Simulation summary

We ran PBEsol on Pb2BiTaO6 (space group Amm2) (-0.5% biaxial strain in the (001) plane) and found that its calculated smallest direct gap is 1.788 eV.
We ran PBE on ZrTaCN (space group R3m) and found that its DOS within ~0.2 eV of E_F is 0.312 states/eV per atom and its average electron speed at the Fermi level is 7.285 10⁵ m/s.
When Pb2HfTiSe6 (space group Pmm2) is calculated with PBE+U (remark: doubtful), the directionally averaged hole effective mass (harmonic mean) is 0.473 mₑ.
We ran LDA on In2AlN3 (space group Immm) and found that its V/N is 11.1 A^3/atom.